Computed values

Crystal & Space group & Functional & Result \\
\hline
SrBePF & P4/nmm, No. 129 & r²SCAN & mean Bader effective charge Q_B of Sr 1.60 e; mean Bader effective charge Q_B of Be 1.61 e; mean Bader effective charge Q_B of P -2.35 e; mean Bader effective charge Q_B of F -0.85 e \\
Li3Ni4O8 & C2/m, No. 12 & r²SCAN+U & net magnetization 0.088 T \\
KNa2Ni2O4 & P21/c, No. 14 & r²SCAN+U & electric field gradient V_zz at K -2.61 ×10²¹ V/m²; EFG asymmetry parameter η at the K site 0.48; K NQCC (absolute value) 3.81 MHz; maximum potassium nuclear quadrupole resonance (NQR) frequency 1.98 MHz \\
Na3NbOF6 & P212121, No. 19 & r²SCAN + SOC & spin splitting ΔE_VB 4 meV; spin splitting Δ_CB 0.00 meV \\
Pt7Ag4 & Cm, No. 8 & r²SCAN & E_form -0.01 eV per atom \\
RbK2AgF4 & Cmcm, No. 63 & r²SCAN & 4p orbital population per Rb atom (occupied states) 6.0; Rb 4p-band center vs. VBM (occupied states) -9.01 eV; 3p orbital population per K atom (occupied states) 6.0; K 3p-band center vs. VBM (occupied states) -11.25 eV; 4d orbital population per Ag atom (occupied states) 9.9; Ag 4d-band center vs. VBM (occupied states) -1.12 eV \\
Sr3Au4Sb2 & C2/m & r²SCAN+rVV10 & density of electronic states at ε_F 0.23 per eV per atom \\
Cu3Te2 & P4mm, No. 99 & r²SCAN & unscreened Drude ħω_p 3.77 eV; smallest eigenvalue of the unscreened plasma frequency tensor 2.88 eV; lowest plasmon excitation energy 1.74 eV; transparency window width above the plasmon energy 0.00 eV; solar energy absorption of an opaque layer 55 %; T_vis of a 10 nm film 47 % \\
Y8P3NS4 & R-3m, No. 166 & r²SCAN & lightness (L*) 39; a* value 10; b* value -23; metric chroma C*_ab 25 \\
Y3GaO & Pm-3m, No. 221 & r²SCAN & density of electronic states at ε_F 0.54 per eV per atom \\
Ag15Al4Sn & P4/mmm, No. 123 & r²SCAN & mean Bader effective charge Q_B of Ag -0.28 e; mean Bader effective charge Q_B of Al 1.00 e; mean Bader effective charge Q_B of Sn 0.25 e \\
Ca3NF3 & Pm-3m & r²SCAN & elastic constant C11 180 GPa; elastic constant C12 32.6 GPa; elastic constant C44 48.3 GPa \\